HSE06 predicts that the (1 1 0) surface plane of La5Cu4Zn (P4/mmm) (d_slab = 5.1 Å) has a calculated energy gap of 0.00 eV.

r2SCAN gives Pb substituting for Ga (site 1 of 2) in MgScGa6 (P4/mmm) (1 in 24) a mean density of states in a window of roughly ±0.4 eV centred on EF of 0.381 states/eV per atom.

r2SCAN gives NaBa3SrTa3O12 (R-3m) a CBM effective mass of 0.85 m₀.

HSE06 predicts that Fr2ThI6 (P-3m1) has a formation energy from the elements of -1.66 eV atom⁻¹.

HSE06 predicts that Ag4ZnCdSi2S4Se4 (P1) has a formation energy from the elements of -0.51 eV atom⁻¹.

rSCAN predicts that MnCo2Fe3 (P-3m1) has a mean density of states in a window of roughly ±0.4 eV centred on EF of 0.572 states/eV per atom, a spin polarisation near the Fermi level of -55.63 % and a largest atomic spin magnetic moment of 3.143 Bohr magnetons.

OFR2 predicts that neutral Mg_Sc (8-fold site) in Mg5Sc3 (I4/mmm) (32-atom supercell) has a mean density of states in a window of roughly ±0.4 eV centred on EF of 0.865 states/eV per atom.

r2SCAN predicts that Au_Si in FeSi-type CoSi (substituted fraction x = 1/16) has an energy of substitution of 3.05 eV.

HSE06 gives Cd12Zn4S4AsSe11 (P3m1) (remark: doubtful: the k-mesh, or the interpolation on it, may be too coarse) a largest atomic spin magnetic moment of 0.000 Bohr magnetons.

HSE06 predicts that Ru3Rh (Imm2) (remark: doubtful: it includes the strain energy of another functional's geometry) has a formation energy from the elements of 0.03 eV atom⁻¹.

LDA predicts that neutral V_Ti in TiAl7 (Fm-3m) (32-atom simulation cell, Ti-rich chemical potentials) (remark: doubtful: it includes the strain energy of another functional's geometry) has an E_f of 1.40 eV.

r²SCAN+D3(BJ) gives Al_Si in V3Mo3Si2 (R32) (substituted fraction x = 1/8) a mean density of states in a window of roughly ±0.4 eV centred on EF of 0.500 states/eV per atom.

HSE12s gives neutral V_N (site 2 of 4) in Ti5NbC2N4 (P3m1) (48-atom supercell) a mean density of states in a window of roughly ±0.4 eV centred on EF of 0.277 states/eV per atom.

r²SCAN+D3(BJ)-ATM predicts that the (1 0 1) surface plane of Rh5AgIn4 (P4/mmm) (d_slab = 6.2 Å) has a surface energy σ of 2.13 J m⁻².

HISS predicts that La2OSe2 (Cmc21) has a calculated min. direct gap of 3.292 eV.

PBEsol predicts that the (100) surface of Cs2Rb2OAt2 (I4/mmm) (5.7 Å film) has a surface energy σ of 0.14 J m⁻².